DFT results

The Ca-Mg pair (CaGa–MgGa) in gallium mononitride (GaN) (charge 0, spin 1, about C1 symmetry, nucleus: N with 2 Ga at 1.93 Å, 1 Mg at 2.09 Å and 1 Ca at 2.23 Å, with the most spin) was studied in PBEsol on HSE06 geometries, where its ¹⁴N isotropic hyperfine coupling constant equals 6.96 MHz, its dipolar hyperfine coupling T of ¹⁴N (A∥ = A_iso + 2T) equals 12.0 MHz, its ¹⁴N NQCC equals 2.33 MHz and its Voronoi atomic spin population ρ equals 0.531 electrons.